According to DFT (r2SCAN), an In atom (bonded to 5 O; 3.44 Å from the defect) at interstitial H (charge +1; as a hydroxyl; nearest metals Ga at 2.5 Å, Zn at 2.5 Å, Ga at 2.7 Å, Ga at 3.4 Å and In at 3.4 Å) in amorphous InGaZnO4 (cooled at 270 K/ps) (remark: not checked against measurements; a learned potential made the glass; without the cell's charged background, about 0.2 eV higher per unit of positive charge; with the core hole its sign may differ) has an initial-state contribution to the In 1s binding energy shift from the average over In atoms in the defect-free film of -0.16 eV and an initial-state In 1s core-level binding energy shift relative to the same atom in the defect-free structure of 0.03 eV.